Within DFT-r2SCAN, stannite Cu2CdSiTe4 in I-42m is found to have a formation enthalpy of -0.23 eV per atom.

Within DFT-r2SCAN, sulvanite-type copper tantalum telluride is found to have a formation enthalpy of -0.33 eV per atom.